At the PBE+D3(BJ) level, a sheet of CeZrO2S2 (R3m) (1 layer) (remark: doubtful) shows a direction-averaged hole mass mh (harmonic mean) of 0.701 m₀.
According to r²SCAN+D3(BJ), Hf3S5Se (R3) has a direction-averaged hole mass mh (harmonic mean) of 0.751 m₀.
According to rVV10, monoclinic AgBP2S6 (C2) has a direction-averaged hole mass mh (harmonic mean) of 0.901 m₀, an isotropic shear modulus μ (Hill approximation) of 10.20 GPa, an E_Hill of 26.94 GPa and a Poisson's ratio (Voigt–Reuss–Hill average) of 0.321.
According to GLLB-SC, trigonal Sc2Ge2S5 (P-3m1) has a direction-averaged hole mass mh (harmonic mean) of 0.443 m₀.
According to mBJ, Sc3AlIn2N6 (C2/m) has a direction-averaged hole mass mh (harmonic mean) of 0.754 m₀.
At the DFT-PBE level, In2Si2O7 (C2/m) (remark: doubtful) shows a direction-averaged hole mass mh (harmonic mean) of 2.057 m₀.
According to LAK, triclinic AlInGaAs3 (P1) has a direction-averaged hole mass mh (harmonic mean) of 0.197 m₀.
According to DFT-PBEsol, In8Al3GaP12 (P1) has a direction-averaged hole mass mh (harmonic mean) of 0.194 m₀ and an In2GaP3–In2AlP3 mixing energy (Cm endmembers as reference) of 0.183 meV atom⁻¹.
According to PBE+D3(BJ), monoclinic La2OS2 (P21/c) (remark: doubtful) has a direction-averaged hole mass mh (harmonic mean) of 0.895 m₀.
According to TASK, hexagonal silicon dioxide (P6222) (remark: doubtful) has a direction-averaged hole mass mh (harmonic mean) of 4.111 m₀.
According to mBJ, rhombohedral CaCdSn2O6 (R3) has a direction-averaged hole mass mh (harmonic mean) of 2.568 m₀.
At the DFT-PBEsol level, monoclinic Sc3InO6 (Pc) (remark: doubtful) shows a direction-averaged hole mass mh (harmonic mean) of 1.394 m₀.
At the PBE+D3(BJ) level, hexagonal gallium(II) sulfide (P63mc) shows a direction-averaged hole mass mh (harmonic mean) of 0.404 m₀.
According to MS2, rhombohedral K4TaNb3S12 (R3m) has a direction-averaged hole mass mh (harmonic mean) of 0.694 m₀.
At the DFT-PBEsol level, K3NbSe4 (R3c) shows a direction-averaged hole mass mh (harmonic mean) of 1.081 m₀.
According to DFT (LDA), Pb2TiSnO6 (Fm-3m) (remark: doubtful) has a direction-averaged hole mass mh (harmonic mean) of 1.498 m₀.
According to rVV10, monoclinic Y2Sc3AlN6 (C2/m) (remark: doubtful: the gap is so narrow that the bands may be inverted) has a direction-averaged hole mass mh (harmonic mean) of 0.397 m₀.
According to GLLB-SC, a sheet of hexagonal boron nitride (P-6m2) (2 monolayers) has a direction-averaged hole mass mh (harmonic mean) of 2.998 m₀.
According to PBE+D3(BJ), monoclinic yttrium(III) chloride (C2/m) has a direction-averaged hole mass mh (harmonic mean) of 1.429 m₀.
According to GLLB-SC, a sheet of Mo4TeS3Se4 has a direction-averaged hole mass mh (harmonic mean) of 0.603 m₀.
At the DFT (r2SCAN) level, monoclinic TiSn2SiO8 (C2/m) shows a direction-averaged hole mass mh (harmonic mean) of 1.667 m₀.
According to PBEsol+U, tetragonal Pb4HfTiSn2O12 (I4mm) has a direction-averaged hole mass mh (harmonic mean) of 0.764 m₀.
At the DFT-PBEsol level, MgCd4HgSe4S2 (Cm) shows a direction-averaged hole mass mh (harmonic mean) of 0.214 m₀ and a MgCd4HgSe6–MgCd4HgS6 mixing energy (Cm endmembers as reference) of 12.06 meV atom⁻¹.
According to PBEsol+D3(BJ), a sheet of monoclinic bismuth tribromide (C2/m) (1-layer-thick film) has a direction-averaged hole mass mh (harmonic mean) of 2.669 m₀.